According to DFT-r2SCAN, Al at the coincidence interface of Cu(111) with Si-terminated 3C-SiC(111) (substituting on the most compressed Cu site, one solute atom per 0.72 nm², matched at 13:9 surface cells, rotated by 13.9°, SiC strained by -1.4% and -1.4%) (remark: not checked against measurements; an idealized interface, with no sites tried inside the SiC) has an E_seg relative to a substitutional site in bulk Cu (negative if bound) of 0.04 eV.
At the DFT-r2SCAN level, Co at the Σ7 (111) twist grain boundary in fcc Cu (substituting on the most compressed Cu site, one solute atom per 1.16 nm²) (remark: this method missed its lab check) shows an E_seg relative to a substitutional site in bulk Cu (negative if bound) of 0.01 eV.
At the DFT-PBEsol level, Cl at the Cu(111)/Ta-terminated rock-salt TaN(111) coincidence interface (1 solute per 0.72 nm², 13:9 surface unit cell match, twist angle 13.9°, TaN strain -2.3% and -2.3%) (remark: not checked against measurements; an idealized interface, with no sites tried inside the TaN; the partner has distorted) shows a minimum segregation energy over all sites, relative to a substitutional site in bulk Cu (negative if bound) of -0.56 eV.
According to DFT-r2SCAN, Ti at the Cu(111)/TiN(111) coincidence interface with N-terminated TiN (most open Cu site, solute density 1/0.66 nm⁻², coincidence cell 4:3, twist 30°, ε(TiN) = -2.4%, -2.4%) (remark: not checked against measurements; an idealized interface, with no sites tried inside the TiN; the two sides sheared, so it depends on the coverage) has an E_seg relative to a substitutional site in bulk Cu (negative if bound) of -0.02 eV.
According to DFT-r2SCAN, Ti segregant at the coincidence interface between Cu(111) and β-Si3N4(0001) (most favourable interstitial site, a single solute atom per 0.50 nm², 9:1 in-plane cell ratio, misoriented by 0°, Si3N4 strained -0.3%/-0.3%) (remark: not checked against measurements; an idealized interface, with no sites tried inside the Si3N4) has an E_seg relative to a substitutional site in bulk Cu (negative if bound) of -0.56 eV.
According to DFT-r2SCAN, Ti dopant at the coincident-lattice interphase boundary between Cu(111) and body-centred cubic Ta(110) (substitutional Cu site, distance to interface 3.1 Å, area per solute atom 0.78 nm², surface unit cell ratio 14:10, rotation angle 10.2°, Ta strain 3.1% and -2.7%) (remark: not checked against measurements; an idealized interface, with no sites tried inside the Ta) has an E_seg relative to a substitutional site in bulk Cu (negative if bound) of -0.26 eV.